Calculated properties

Task: estimate the HSE06+D3 result for triclinic C₁₆H₈N₂ in #2 (under 4 GPa pressure).
Answer: conduction-band effective mass 1.38 m_e